Calculated properties

formula; functional; remark; energy change on segregation from the lowest-energy site in bulk Ru (negative if energetically favourable) [eV]
C diffusion along the Σ7 (21-30)[0001] symmetric tilt grain boundary in hcp Ru; RPBE; the same calculation in r2SCAN missed its lab check; -1.13